Computed values

orthorhombic ZrIr(001) (No. 63), 4.3 Å film | HSE06 | work function: 3.88 eV
tetragonal CaRuSn (No. 129) | PET-OMAD-S (machine-learned potential) | shear modulus (Hill average): 23.94 GPa | Young's modulus (Hill average): 63.07 GPa | elastic constant C11: 125.3 GPa | elastic constant C12: 39.28 GPa | elastic constant C13: 30.69 GPa | elastic constant C33: 80.10 GPa
trigonal SrCaZn₂Si₂(112̄0) (No. 164), 8.4 Å film | PET-OMat-S (machine-learned potential) | surface energy: 0.93 J/m²
trigonal Ge₂Bi₂Te₅, neutral vacancy on the Te sublattice (V_Te) (next to 3 Ge), 36-atom cell | r²SCAN+rVV10 | mean outward shift of the defect site's first shell of neighbours: 0.122 Å | largest shift of a host atom: 0.385 Å
trigonal KAgZrF₆ (No. 149), neutral He interstitial (Heᵢ), 27-atom cell | HSE06 | theoretical widest gap near the Fermi level: 5.540 eV | theoretical gap between filled and empty levels: 5.540 eV
monoclinic Hg₃Zn₁₂S₃As₂Se₁₀ (No. 8), far pair | r2SCAN (remark: doubtful: the reference from which the result counts may be unsound) | interaction energy of the pair (negative for attraction): -0.298 eV
tetragonal Sc₅Co₄Ni (No. 123), Zn dopant on a Co site (Zn_Co) (site 1 of 2), 1 in 16 | PBEsol | density of states within about 0.4 eV of the Fermi level: 0.594 states/eV per atom | spin polarisation near the Fermi level: 9.12 % | net spin moment of the cell: 4.399 μB | largest spin moment on one atom: 0.531 μB
tetragonal BaMg₂Ge₂ (No. 139), Li dopant on a Mg site (Li_Mg), 1 in 10 | HSE06 | density of states within about 0.4 eV of the Fermi level: 0.188 states/eV per atom
orthorhombic BaMg₅Pt₂(100) (No. 71), 10.8 Å film | GAM | work function: 3.22 eV
tetragonal Zr₃AgZn₂ (No. 123) | HSE06 (remark: doubtful: it relaxed to a cell whose proportions differ from the given one's by over 8%) | density of states within about 0.4 eV of the Fermi level: 0.528 states/eV per atom
Ba2GaSnAs (P21/m), (010) surface, 6.9 Å film | r2SCAN | electron affinity: 3.35 eV
triclinic KRb₂Pb₂Cl₈ (No. 2) | r2SCAN | formation energy: -1.62 eV per atom